Computed values

compound  symmetry  method  minimum optical phonon frequency ω_min at the Γ point (imaginary modes negative) [1/cm]
BaBi2O6  No. 162  MACE-MPA-0 (machine-learned potential)  72.96